Compound & Space group & Case & Theory & Remark & Energy of substitution [eV] \\
\hline
In₃Se₄ & R3̄m & Co_In (3-fold site), 1 in 12 & PET-OMat-S (machine-learned potential) & doubtful: it includes the strain energy of another functional's geometry & 1.5 \\
Cs4FeO3 & P-1 & Ga substituting for Fe, 1 in 4 & r2SCAN & - & -0.1 \\
Ca₂Pt₃InGa₄ & C222 & Ge_Ga (site 1 of 3), 1 in 12 & PBEsol & - & 0.2 \\
Pt₄Zn₃Ga & C2/m & Tl_Ga, 1 in 4 & GAM & doubtful: it includes the strain energy of another functional's geometry & 2.5 \\
Ca₂MgS₃ & P3̄m1 & Li_Mg, 1 in 4 & r2SCAN+D3(BJ) & doubtful: it includes the strain energy of another functional's geometry & 2.3 \\
AuAgC₄N₄ & P2/c & As_N (site 2 of 2), 1 in 16 & AM05 & doubtful: it includes the strain energy of another functional's geometry & 2.3 \\
La₂PtAuZn₄ & Amm2 & Cu_Pt, 1 in 4 & r2SCAN & - & 1.8 \\
CsAgC₂ & P4₂/mmc & As_C, 1 in 16 & PBEsol & - & 1.5 \\
HfZrS₂Se₂ & P2/m & Bi_Se (next to 3 Zr), 1 in 8 & r2SCAN+D3(BJ) & doubtful & 2.9 \\
Sr₂Au₃Al₄Sb & P4̄m2 & Zn_Au (4-fold site), 1 in 12 & r2SCAN+SOC & - & 0.8 \\
Ba₃Rh₄Sn₄ & I4̄2m & Ga_Sn, 1 in 12 & PET-OMat-S (machine-learned potential) & - & 0.2 \\
Mg₂B & C2/m & P_B, 1 in 18 & HSE06 & - & 0.0 \\
Y₂Au₄ZnGa₃ & C222 & Ni_Au (site 2 of 3), 1 in 12 & r2SCAN & - & 0.2 \\
MAX-phase Ti₂GaN & - & Ge_Ga, 1 in 8 & LDA & doubtful: it includes the strain energy of another functional's geometry & -0.1 \\
BaCuAs & P213 & K substituting for Ba, 1 in 16 & LDA & doubtful: it includes the strain energy of another functional's geometry & 1.5 \\
normal spinel MgAl₂O₄ & - & Cu_Mg, 1 in 8 & PBEsol & - & 5.3 \\
Sc4Ir3 & R-3m & Ti substituting for Sc (7-fold site), 1 in 16 & r2SCAN & - & 0.2 \\
Mg₃Rh₃Bi & R3̄m & Ge_Bi, 1 in 4 & r2SCAN & - & -1.1 \\
CaZnHf2N4 & Cmcm & Li substituting for Zn, 1 in 4 & r2SCAN & - & -0.2 \\
beta-Sr₂SiO₄ & - & K_Sr (8-fold site), 1 in 8 & PBEsol+D3(BJ) & doubtful: it includes the strain energy of another functional's geometry & 5.1 \\
Mo2ReS5Te & Cm & Bi substituting for Te, 1 in 4 & r2SCAN+D3(BJ) & - & 0.0 \\
rock-salt PbTe & - & Mg_Pb, 1 in 16 & r2SCAN+rVV10 & - & -0.7 \\
D019 Fe₃Ga & P6₃/mmc & Mg_Fe, 1 in 18 & PBEsol & - & 0.8 \\
Au₇Zn & Fm3̄m & Al_Zn, 1 in 4 & MS-B86bl & doubtful: it includes the strain energy of another functional's geometry & -0.6 \\